Computed values

4H-SiC covered by Ba₀.₇Hf₀.₃O₀.₇₉N₀.₃₄ was studied in r²SCAN with hybrid band edges (remark: a learned potential made the glass), where its hole tunneling barrier equals 0.467 eV.

an AlNbO₄(001) [C2/m]/SrO(100) [Fm-3m] stack was studied in r²SCAN+rVV10, where its interface separation energy equals 0.85 J/m², its d_min (film–substrate) equals 1.89 Å and its interface dipole Δ equals 2.28 eV.